{"compound": "ordered Ba0.5Sr0.5CO3", "space_group": "P21/m, monoclinic", "method": "r²SCAN+rVV10", "remark": "doubtful", "orientationally averaged effective hole mass (harmonic average) [mₑ]": 2.876}
{"compound": "Ga4C3", "space_group": "R-3m", "method": "MACE-MPA-0 (machine-learned potential)", "VRH shear modulus G [GPa]": 61.92, "E_VRH [GPa]": 162.6, "elastic tensor component C11 [GPa]": 255.5, "elastic tensor component C12 [GPa]": 127.2, "elastic tensor component C13 [GPa]": 89.89, "elastic tensor component C33 [GPa]": 197.9}
{"compound": "CoPt2Ni", "space_group": "C2/m, monoclinic", "method": "r²SCAN", "remark": "doubtful: the differences between the cells may be largely numerical noise or rounding", "maximum phonon frequency at Γ (simulation cell) [1/cm]": 239.8}
{"compound": "chalcostibite CuSbS2", "system": "uniaxial strain ∥ [001]: +0.5%", "method": "r²SCAN+rVV10", "elastic strain energy [meV atom⁻¹]": 0.099, "uniaxial tensile stress (negative in compression) [GPa]": 0.306}